Formula; Space group; System; Functional; Calculated band gap [eV]
tetragonal ZnSnSe2; #123; -; DFT-PBE; 0.00
tetragonal InTlClBr; #99; -1% uniaxial strain parallel to [001]; PBE0; 2.96
rhombohedral Zn3CaO4; #160; -3.6% uniaxial strain parallel to [11-20]; DFT (r2SCAN); 1.48
CsSnClI2; Pmmm; -1.5% uniaxial strain along [010], other dimensions held; GW (G0W0 from PBE); 2.56